{"compound": "Ag2 S2 Sr1", "space_group": "I4_1/amd, tetragonal", "system": "+2% [110] uniaxial strain", "method": "DFT (r2SCAN)", "energy difference ΔE with respect to the unstrained lattice [meV/atom]": 0.993, "uniaxial stress (tension positive) [GPa]": 0.664}
{"compound": "B3 N2 P1", "space_group": "C222, orthorhombic", "method": "GFN1-xTB (tight binding)", "remark": "without LO-TO splitting", "maximum zone-center phonon frequency (no LO-TO splitting) [cm⁻¹]": 1053}
{"compound": "Fe3 Ta2 V1", "space_group": "R-3m, rhombohedral", "method": "DFT (PBEsol)", "K_0 [GPa]": 239}
{"compound": "Ir4RhAl5", "space_group": "P4/m", "method": "hybrid DFT (HSE06)", "density of states within about 0.2 eV of the Fermi energy [states/eV per atom]": 0.166}